First-principles data

rhombohedral NiCuO<sub>2</sub> (R-3m), reaction: release_O2 by the RPA on a reaction (on r²SCAN's orbitals, with some energies from r²SCAN) (remark: from its rivals) → energy to give off O2 by the RPA 2.39 eV per molecule
tetragonal HfPb<sub>2</sub>O<sub>6</sub> (P4<sub>2</sub>/mnm), reaction: release_O2 by the RPA on a reaction (on r²SCAN's orbitals, with some energies from r²SCAN) (remark: from its rivals and with the correction of another form of a product) → energy to give off O2 by the RPA 0.36 eV per molecule